Computed values

- removal of OH from gaseous CuCl(OH) to leave CuCl: CCSD(T)//ωB97X-D3(BJ) (remark: not checked against measurements) dissociation energy at 0 K 2.48 eV
- gas-phase dissociation ZrF4(thf) → ZrF4 + THF, thf: tetrahydrofuran: r2SCAN-D4//ωB97X-D3(BJ) (remark: not checked against measurements) dissociation energy at 0 K 0.97 eV